{"formula": "Ta4Cu3", "sg": "P6/mmm", "xc": "HSE", "near-Fermi-level density of states (DOS, window half-width ≈ 0.4 eV) [states/eV per atom]": 0.597, "G_VRH [GPa]": 87.73, "E_Hill [GPa]": 228.3, "C11 [GPa]": 324.9, "C12 [GPa]": 142.3, "C13 [GPa]": 102.8}
{"formula": "Rb2CaZnF6", "sg": "Fm-3m", "xc": "rev-vdW-DF2", "atomic volume [Å³/atom]": 16}